orthorhombic H$_4$O$_4$P$_2$Zn (space group Pmma, No. 51), neutral interstitial P, 44-atom simulation cell
functional: optB88-vdW
cell spin magnetic moment: 1 μB
maximum local spin moment: 0.629 μB

tetragonal F$_2$RuY$_2$ (space group I4/mmm, No. 139)
functional: BEEF-vdW
remark: doubtful: it includes the strain energy of another functional's geometry
formation enthalpy: -2.32 eV/atom

MoNiCu2 (space group P4mm), (110) surface, 5.5 Å film
functional: DFT (LDA)
remark: doubtful: it includes the strain energy of another functional's geometry
surface energy σ: 2.64 J/m²

Ca2AuGa (space group Fm-3m), neutral Ga interstitial, 32-atom cell, from the pure elements
functional: N12
remark: doubtful: it includes the strain energy of another functional's geometry
energy of formation: 0.80 eV

orthorhombic BaIn$_2$S$_2$Se$_2$ (space group Cccm, No. 66), P on the S site, 1 in every 8 substituted
functional: DFT-r2SCAN
cell spin magnetic moment: 1 μB
maximum local spin moment: 0.518 μB

2H-TaSe2 (space group P63/mmc), Hf substituting for Ta, 1 in 8
functional: DFT (LDA)
remark: doubtful: it includes the strain energy of another functional's geometry
substitutional energy: -0.63 eV

tetragonal Al$_4$As$_3$P (space group I$\bar{4}$2m, No. 121), neutral Al on the As site (site 2 of 2), 64-site supercell, all Δμ = 0 relative to the elemental phases
functional: SCAN+rVV10
remark: doubtful: it includes the strain energy of another functional's geometry
energy of formation: 4.10 eV

monoclinic AsGa$_6$PSb$_4$ (space group C2, No. 5)
functional: PET-OMat-S (machine-learned potential)
Voigt–Reuss–Hill shear modulus: 31.86 GPa
E$_{VRH}$: 78.82 GPa
maximum zone-centre vibrational frequency of the computational cell: 322.4 cm-1
mixing energy relative to Ga$_6$PAs$_5$ and Ga$_6$PSb$_5$ in the C2 structure: 7.029 meV per atom
Poisson's ratio (Voigt–Reuss–Hill average): 0.237
H$_V$ (empirical estimate): 4.812 GPa

tetragonal GeNi$_2$PY (space group I4mm, No. 107), neutral interstitial P, 25-atom simulation cell
functional: DFT-r2SCAN
largest host-atom relaxation distance: 1.010 angstrom

Ca2LaIr (space group Pnma), (010) surface, 9.6 Å film
functional: SCAN+rVV10
density of states N(E) averaged over approximately E$_F$ ± 0.2 eV: 0.905 states/eV per atom

rhombohedral InS$_2$Sc (space group R$\bar{3}$m, No. 166), (11$\bar{2}$0) face, 5.5 Å slab
functional: DFT-HSE06
mean NN distance: 2.640 angstrom
separation of the film's two opposite outermost atomic planes: 4.235 angstrom
smallest interatomic separation: 2.420 angstrom

tetragonal Au$_9$PdPt$_2$ (space group P4/mmm, No. 123), Cu on the Au site (site 2 of 4), 1 in every 18 substituted
functional: DFT-HSE06
substitutional energy: -0.27 eV

triclinic AlAsIn$_2$Sb$_2$ (space group P1, No. 1)
functional: TASK
median optical excitation energy: 4.193 eV

tetragonal MnNi$_5$Sb (space group P4/mmm, No. 123)
functional: r²SCAN-L
density of states N(E) averaged over approximately E$_F$ ± 0.4 eV: 0.790 states/eV per atom
degree of spin polarisation around E$_F$: 13.47 %
maximum local spin moment: 3.406 μB

K2UO4 (space group I4/mmm), V substituting for U, 1 in 5
functional: DFT-PBEsol
unit-cell edge length a: 4.386 angstrom
cell parameter along the c axis: 12.81 angstrom
relative change in volume per atom: 0.319 %

hexagonal In$_3$Pd$_2$PtU$_3$ (space group P$\bar{6}$, No. 174)
functional: MACE-MPA-0 (machine-learned potential)
volume per atom: 21.9 A^3/atom